{"compound": "AsNb2P", "space_group": "Imm2", "system": "biaxially strained by -1% in the (001) plane", "method": "PBE", "calculated band gap [eV]": 0.00}
{"compound": "AuScSi", "space_group": "P-6m2", "system": "biaxially strained by -1% in the (0001) plane", "method": "PET-MAD-S 1.6 (machine-learned potential)", "strain-induced change in total energy [meV per atom]": 2.769, "mean in-plane stress (negative in compression) [GPa]": -2.596}
{"compound": "S5Se3Sn4", "space_group": "Pm", "system": "Pm chemical order, 54% hetero-pairs", "method": "MACE-MPA-0+D3(BJ) (machine-learned potential)", "energy relative to the Pm ordering with 50% unlike pairs [meV per atom]": 0.505}
{"compound": "Mn2Na3O6Pd", "space_group": "C2/m", "method": "r2SCAN", "maximum site-projected spin moment [Bohr magnetons]": 4.100}
{"compound": "zircon-type ZrSiO4", "method": "PBE", "unit-cell parameter a [Å]": 6.677, "lattice parameter c [Å]": 6.030, "calculated density [g/cm^3]": 4.529, "average nearest-neighbor distance ⟨dNN⟩ [Å]": 1.725, "shortest O–neighbor distance in the first coordination shell [Å]": 1.640, "longest O bond length in the first coordination shell [Å]": 1.640, "experiment": "a = 6.616 Å (zircon, X-ray diffraction), density 4.65 g/cm³ (zircon, high-type zircon)"}
{"compound": "HfN4Si2", "space_group": "Pm", "method": "PBEsol", "average volume per atom [Å^3/atom]": 12.1}
{"compound": "NbRu2Co", "space_group": "P4/mmm", "method": "PBE", "N(E) within ~0.2 eV of EF [states/eV per atom]": 1.149, "⟨vF⟩ [10⁵ m/s]": 3.877}
{"compound": "Br2CaH12O6", "space_group": "P321", "system": "uniaxial strain ∥ [0001]: -0.5%", "method": "MACE-MPA-0 (machine-learned potential)", "strain-induced change in total energy [meV per atom]": 0.021, "longitudinal stress in uniaxial tension (+) or compression (−) [GPa]": -0.120}
{"compound": "SnO2 (tin(IV) oxide)", "space_group": "P6222", "method": "PBEsol", "calculated minimum direct band gap [eV]": 1.833, "experiment": "SnO2 (P42/mnm): band gap 3.6 eV (bulk)"}
{"compound": "AsBiGa2", "space_group": "P-4m2", "method": "optB86b-vdW", "average volume per atom [Å^3/atom]": 22.8}
{"compound": "delta-Al3Pd2", "method": "PBE", "(ρλ)_c [10⁻¹⁶ Ω m²]": 18.34}
{"compound": "CoLaO4Sc", "space_group": "I4mm", "method": "PBEsol", "heat of formation [eV per atom]": -2.57}